Computed values

GGA-PBEsol run on MgCaRb2F6 (Fm-3m, No. 225) (remark: without LO-TO splitting) finished: ω_max(Γ) = 470 cm^-1
HSE run on HgSnSe (Cmme) finished: density of states N(E) averaged over approximately EF ± 0.2 eV = 0.083 states/eV per atom
PET-OMat-S (machine-learned potential) run on CoNbSi (F-43m, No. 216) finished: E_form = -0.60 eV atom⁻¹
GGA-PBEsol run on Zn4Cd2S5Se (R3m, No. 160) finished: directional harmonic mean hole mass ⟨1/mh*⟩⁻¹ = 0.365 m0